## FrAu₂CuSe₂ in C2/m, under uniaxial strain of +2% in the [010] direction
r²SCAN results
d_max from Fr to its first coordination shell: 4.649 angstrom